Computed values

1. diamond cubic silicon, zinc–sodium defect pair (Zn_Si–Naᵢ), 0 charge state, S = 1/2, symmetry close to Cs: DD-PBE0 on HSE06 geometries (remark: probably depends on the cell's size) net spin magnetization summed over all Na sites 0.02 electrons, net spin magnetization summed over all Si sites 0.90 electrons, net spin magnetization summed over all Zn sites 0.08 electrons